Formula	Symmetry	System	Functional	Result
tricarbon disulfide (C₃S₂)	#64	at 1 GPa	r2SCAN meta-GGA	calculated minimum direct band gap 2.032 eV
Pt₁₀RhIr	#139	at 1.5 GPa	r2SCAN+SOC	mean density of states in a window of roughly ±0.4 eV centred on E_F 1.342 states/eV per atom
Ag₂MgGeS₄	#82	-	r2SCAN meta-GGA	static k value 8.2
GaBiO₃	#8	at 3 GPa	SevenNet-0+D3(BJ) (machine-learned potential)	mean atomic volume 12.7 Å³/atom